DFT results

According to r2SCAN+rVV10, the reaction W(CO)6 → W(CO)5* + CO* (dissociative adsorption) on clean aluminum (111) surface (1.10 nm² cell) has a d(W–C) at the TS (bond cleaved) of 2.90 Å and a lower limit of the transition-state imaginary frequency of 21 1/cm.